InVO4 (I41/a) by r2SCAN (remark: doubtful) -> direction-averaged hole mass m_h (harmonic mean) 1.905 m_e
SSb2SeTe (R3m, no. 160), under biaxial strain of -0.75% in the (0001) plane by GLLB-SC -> direction-averaged hole mass m_h (harmonic mean) 0.765 m_e
InN6Sc2Y3 (Cm, no. 8) by PBEsol -> direction-averaged hole mass m_h (harmonic mean) 0.387 m_e
buetschliite (C2CaK2O6), under uniaxial strain of +3% in the [1-100] direction by PBEsol -> direction-averaged hole mass m_h (harmonic mean) 2.292 m_e, total energy per atom referenced to zero strain 3.356 meV atom⁻¹, uniaxial stress σ (positive in tension) 2.718 GPa
Ga4SSe2Te (P3m1, no. 156) by LDA -> direction-averaged hole mass m_h (harmonic mean) 0.215 m_e
BaPbO3 (Imma), -0.5% uniaxial strain along [100] by GLLB-SC (remark: doubtful: the differences between the cells may be largely numerical noise or rounding) -> direction-averaged hole mass m_h (harmonic mean) 0.665 m_e
Al3As2Sb (P3m1, no. 156) by PBE -> direction-averaged hole mass m_h (harmonic mean) 0.219 m_e
PbS4Si (I-4, no. 82), at 6 gigapascals by GLLB-SC -> direction-averaged hole mass m_h (harmonic mean) 0.238 m_e